## non-crystalline InGaZnO₄ formed by cooling at 270 kelvin per picosecond, Zn atom (bonded to 5 O; to 4 O without the defect; 2.71 Å from the defect) at interstitial H (charge +1; as a hydroxyl; nearest metals Zn at 2.6 Å, Ga at 2.7 Å, In at 2.7 Å, Zn at 2.7 Å and Zn at 2.8 Å)
r2SCAN results
remark: not checked against measurements; a learned potential made the glass; without the cell's charged background, about 0.2 eV higher per unit of positive charge; with the core hole its sign may differ
initial-state Zn 1s binding-energy shift (relative to its element's mean in the defect-free film): -0.41 eV
initial-state Zn 1s binding-energy shift (relative to the same atom without the defect): -0.17 eV